First-principles data

L12 Pd₃Pt by EAM (force field) -> lowest optical phonon at the zone centre (negative if imaginary) 121.3 cm⁻¹
LaGeAl₃ in I4mm, #107 by PET-MAD-S 1.6 (machine-learned potential) -> formation energy -0.46 eV per atom